compound	symmetry	theory	harmonic mean of the directional hole effective masses [m_e]	Hill shear modulus [GPa]	VRH-averaged elastic modulus E [GPa]	polycrystalline Poisson's ratio ν (Hill average)	Vickers hardness predicted by an empirical model [GPa]
In<sub>3</sub>Al<sub>2</sub>P<sub>5</sub>	Imm2	PBEsol	0.241	37.05	95.36	0.287	5.595